DFT-r2SCAN predicts that wurtzite GaN doped with 25% Sc on the cation sites ((0001) film at +3% biaxial strain, one quasi-random Ga36Sc12N48 cell, uniform polarization reversal through the layered hexagonal structure) (remark: not checked against measurements) has a switching barrier of 245.3 meV per formula unit and an energy of the reversed state relative to the start, with the dopants left in place of 2.6 meV per formula unit. r2SCAN+rVV10 gives the reaction Sc-O + H2O → Sc-OH + H-O of one molecule with one Sc-O bond in non-crystalline Sc2O3 (at one 2.31 Å bond picked as typical, with the attacked Sc bonded to 7 O, and the leaving O to 4 Sc at angles of 90°, 100° and 132° to the bond) (remark: barely checked against measurements; a learned potential made the glass; other bonds change too; probably about 0.2 eV too low, to judge by coupled cluster on molecules; the search is unsure in glasses with a metal; includes the molecule's move from another atom, where it may react more easily; a higher saddle may lie on the way) an activation barrier (from the molecule's lowest state beside the bond) of 0.82 eV. DFT-r2SCAN gives an O atom (of a hydroxyl; neighbours Ga at 1.96 Å (which has 5 O), In at 2.25 Å (6 O), In at 2.43 Å (5 O); H at 0.991 Å; 0.99 Å from the defect) at interstitial H (charge -1; as a hydroxyl; nearest metals Ga at 2.3 Å, In at 2.4 Å, In at 2.6 Å, Zn at 2.7 Å and In at 2.9 Å) in amorphous In-Ga-Zn oxide (In:Ga:Zn = 2:1:2) (remark: such values missed their lab check; a learned potential made the glass; metals trap two of the electrons, and in HSE06 such forms are almost never as stable as charge +1) a quadrupole coupling C_Q of ¹⁷O of -4.84 MHz and a field-gradient asymmetry η of 0.73. scalar-relativistic r2SCAN predicts that an isolated system of one neutral magnesium atom and one neutral antimony atom (lowest electronic state found, positive if the Sb end is positive) has a dipole moment (0.2 Å apart) of -1.67 D, a dipole moment (0.25 Å apart) of -2.51 D, a dipole moment (0.3 Å apart) of -0.49 D, a dipole moment (0.35 Å apart) of 0.03 D, a dipole moment (0.45 Å apart) of -1.61 D and a dipole moment (0.5 Å apart) of -1.08 D. DFT-r2SCAN gives tetragonal (P42/nmc) HfO2 with Y on 6.25% of the cation sites and Ta on 6.25% of the cation sites (stress-free, one quasi-random Hf28Y2Ta2O64 cell) (remark: the same calculation in r2SCAN+rVV10 missed its lab check; the tetragonal cell is distorted, and is tetragonal only on average; functionals disagree widely) a mean static permittivity (at fixed strain) of 54.8, a lowest principal static permittivity (at fixed strain) of 20.0, a middle principal static permittivity (at fixed strain) of 56.0 and a highest principal static permittivity (at fixed strain) of 88.4. RPBE predicts that diffusion of the interstitial O along the coincidence interface of Al3Sc(111) with Ta-terminated WC-type TaN(0001) (matched at 1:4 surface cells, rotated by 0°, TaN strained by -1.6% and -1.6%) (remark: the same calculation in r2SCAN missed its lab check; an idealized interface) has a segregation energy from the same defect in bulk Al3Sc (negative if bound) of -0.11 eV. HSE06-D3(BJ)//r2SCAN+rVV10 gives the reaction Ga(tfac)2* + F* → Ga vacancy + GaF(tfac)2(g) (tfac = trifluoroacetylacetonate) at a top Ga atom (originally bonded to 3 F and 2 O) on F-terminated β-Ga2O3(010) (11.6 F/nm²) (1.37 nm² cell) (remark: not checked against measurements; a state may be metastable; the surface is metastable, as it has a lower form) a desorption energy of the etch product of 3.85 eV. optB88-vdW//rev-vdW-DF2 gives CH3OH* + F* → CH3O* + HF* on Ir(111) predosed to 11.6 F per nm² (1.03 nm² cell) (remark: the same calculation in rev-vdW-DF2 missed its lab check on clean surfaces' barriers; only an estimate, as no saddle converged) an activation barrier from the separately adsorbed reactants of 0.52 eV and an energy of the transition state less that on the clean surface, both relative to the gas of -0.87 eV.